DFT results

MnKCs2F6 (No. 139) by r2SCAN+U => rigidity modulus 18.6 GPa, Young's modulus E 48.1 GPa, lateral contraction ratio ν 0.30, ρ 4.26 g/cm³, bulk modulus 39.1 GPa, universal anisotropy index A^U 0.32; vs experimental value: density 4.24 g/cm³ (powder, pycnometry)
AgCo6Y12 (No. 204) by DFT (r2SCAN) => net magnetic moment μ 0.04 μB per atom
Bi3BS6 (No. 36) by hybrid DFT (HSE06) => calculated E_g^dir 1.99 eV, calculated fundamental gap including spin–orbit effects 1.45 eV, calculated SOC-corrected minimum direct gap 1.51 eV
CuFeHfSc (No. 99) by DFT (r2SCAN) => enthalpy of formation -0.13 eV per atom